* RuRhCaO₆ [P3̄1c]: r²SCAN bulk modulus B0 108 GPa